LuTl2InCl6 (R3); AM05; formation energy: -1.5 eV/atom
ZrPtGa (P63/mmc); HSE06; formation energy: -1.1 eV/atom
Cs2KIrBr6 (Fm-3m); MS-PBEl; formation energy: -1.2 eV/atom
AuCuAl (P3m1); r2SCAN+SOC (remark: doubtful: it includes the strain energy of another functional's geometry); formation energy: -0.2 eV/atom
ScInS3 (P21/m); r2SCAN+D3(BJ); formation energy: -1.5 eV/atom
Hf2S3Se (Pm); rev-vdW-DF2; formation energy: -1.7 eV/atom
Mg6NbV2Pb3 (C2/m); MACE-MPA-0 (machine-learned potential); formation energy: 0.2 eV/atom
IrAg2In3 (P2/m); PBEsol+SOC (remark: doubtful: it includes the strain energy of another functional's geometry); formation energy: 0.1 eV/atom
Be3Cu5S6Se2 (P3m1); LDA; formation energy: -0.5 eV/atom
Ti3Ag (P4/mmm); rMS-RPBEl; formation energy: 0.0 eV/atom
Li2InAlSeS3 (Cm); PET-MAD-S 1.6 (machine-learned potential); formation energy: -1.3 eV/atom
CsInO2 (R-3m); r2SCAN; formation energy: -1.6 eV/atom
Na3LiSe2 (P-4m2); BEEF-vdW; formation energy: -1.1 eV/atom
Cs2CaI4 (I4/mmm); PBEsol+SOC (remark: doubtful: it includes the strain energy of another functional's geometry); formation energy: -1.7 eV/atom
ScIn2AlO6 (C2/m); MACE-MPA-0 (machine-learned potential); formation energy: -2.5 eV/atom
ScInO2 (P63/mmc); SCAN (remark: doubtful: it includes the strain energy of another functional's geometry); formation energy: -2.6 eV/atom